r2SCAN with semicore states predicts that an In atom (bonded to 6 O at 2.05 to 2.51 Å) in amorphous In-Ga-O with In:Ga = 1:2 (non-defective cell, melt-quench realization 3) (remark: such values missed their lab check, which had only other elements; a learned potential made the glass) has a quadrupole coupling C_Q of ¹¹⁵In of 369 MHz.
PBEsol ΔSCF on r2SCAN geometries predicts that Hf_Ga-Zn_Ga in β-Ga2O3 (charge 0, on the Ga site with 6 O at 1.94 to 2.07 Å, atom: Hf with 6 O at 1.97 to 2.19 Å, part of the defect) (remark: such values missed their lab check, which had only other elements; the frozen core may make Hf's shifts 10 to 20% too large) has a core-level Hf 4f binding-energy shift (relative to Hf on Ga's site at charge +1) of -0.54 eV.
rev-vdW-DF2 gives the band of the antisymmetric deformation of CH3 bonded to C (mixed with the C-O stretch of O bonded to C and Ir; 9 modes per cell) at the reacting site after the step Si-H* + Ir(acac)3 → Si-Ir(acac)2* + Hacac on Si(100)-(2×1)-H phase with all dimers doubly occupied as H–Si–Si–H (A_cell = 1.2 nm²) (remark: the product may have lower forms) a harmonic wavenumber (intensity-weighted mean) of 1416 cm-1.
BEEF-vdW on rev-vdW-DF2 geometries predicts that an ordered monolayer of the amine C18H39N (R-NH2 → RNH2*, R = octadecyl) on clean rutile GeO2(110) slab (remark: not checked against measurements; sensitive to the slab's thickness; a small difference, which magnifies errors) has a reaction energy per added molecule (on going from 2.80 to 3.74 per nm², negative if favourable) of -1.8 eV.